First-principles data

crystal & symmetry & system & method & remark & result \\
\hline
indium zinc oxide (amorphous, 5 In per 1 Zn) & - & Zn atom (bonded to 4 O; to 5 O without the defect; 3.13 Å from the defect) at an O vacancy holding one H (charge +1; as H on metal; the missing O was bonded to 4 In; nearest metals In at 2.0 Å, In at 2.4 Å, In at 2.5 Å, In at 2.7 Å and Zn at 3.1 Å) & DFT (r2SCAN) & not checked against measurements; a learned potential made the glass; without the cell's charged background, about 0.2 eV higher per unit of positive charge; with the core hole its sign may differ & initial-state Zn 1s binding-energy shift (relative to its element's mean in the defect-free film) 0.18 eV; initial-state Zn 1s binding-energy shift (relative to the same atom without the defect) -0.07 eV \\
bare Al(111) & - & ordered monolayer of the phosphonic acid C12H27O3P (R-PO(OH)2 → RPO3* + H2, R = dodecyl), 3.63 molecules per nm², 1 per cell & BEEF-vdW on rev-vdW-DF2 geometries & not checked against measurements & work function of the uncoated surface 4.28 eV \\
tetragonal SrTiO3 & I4/mcm & Ru on Ti's site, charge +2, spin 1, about C1 symmetry, nucleus: Ti with 6 O at 1.88 to 2.01 Å, 3.93 Å from the atom with the most spin & PBEsol on HSE06 geometries & not checked against measurements; some of the distortion may be the host's own & quadrupole coupling eQVzz/h of ⁴⁷Ti 9.16 MHz \\
amorphous In-Ga-Zn oxide (In:Ga:Zn = 3:2:1) & - & In atom (with a share of the trapped electrons; neighbours O at 2.13, 2.14, 2.35, 2.37 and 2.48 Å; nearest metal In at 2.98 Å; 5.54 Å from the defect) at interstitial H (charge -1; as a hydroxyl; nearest metals Ga at 2.5 Å, Ga at 2.6 Å, Ga at 2.6 Å, In at 2.8 Å and In at 2.8 Å) & LAK on r2SCAN geometries & such values missed their lab check, which had only other elements; a learned potential made the glass; it may ionize in a larger cell; metals trap two of the electrons, and in HSE06 such forms are almost never as stable as charge +1; includes a lasting rearrangement of the glass & quadrupole coupling C_Q of ¹¹⁵In 213 MHz; field-gradient asymmetry η 0.40 \\